DFT results

vanadomalayaite (VCaSiO5) | r2SCAN+U shifted to the HSE06 gap | n∞: 2.00 | high-frequency dielectric constant: 3.99 | 589 nm refractive index: 2.08 | birefringence in the long-wavelength limit: 0.297 | birefringence (λ = 589 nm): 0.378 | energy at which direct absorption first reaches 1 per micrometre: 2.69 eV
NaSrCeBr6 (space group P-31c) | r2SCAN+U shifted to the HSE06 gap | n∞: 1.66 | high-frequency dielectric constant: 2.74 | 589 nm refractive index: 1.68 | birefringence in the long-wavelength limit: 0.011 | birefringence (λ = 589 nm): 0.011 | Abbe number: 49
C2H14CuF8N2O4V2 (space group P-1) | r2SCAN+U+rVV10 shifted to the HSE06 gap | n∞: 1.58 | high-frequency dielectric constant: 2.48 | 589 nm refractive index: 1.60 | birefringence in the long-wavelength limit: 0.166 | birefringence (λ = 589 nm): 0.178 | Abbe number: 32
β-PbAlO4B | r2SCAN shifted to the HSE06 gap | n∞: 1.96 | high-frequency dielectric constant: 3.84 | 589 nm refractive index: 2.01 | birefringence in the long-wavelength limit: 0.078 | birefringence (λ = 589 nm): 0.096 | Abbe number: 27